First-principles data

At the TASK level, AlGaSrSe4 in P4/nbm, tetragonal shows a calculated offset of the lowest direct gap above the band gap from the TASK meta-GGA of 0.34 eV.
According to TASK, Na2ZnSiO4 in Pc has a calculated offset of the lowest direct gap above the band gap from the TASK meta-GGA of 0.18 eV.
At the TASK level, Ga2MgSiN4 in Pmn2_1, orthorhombic shows a calculated offset of the lowest direct gap above the band gap from the TASK meta-GGA of 0.08 eV.
According to TASK, SrBa2TeO6 in Fm-3m, cubic has a calculated offset of the lowest direct gap above the band gap from the TASK meta-GGA of 0.00 eV.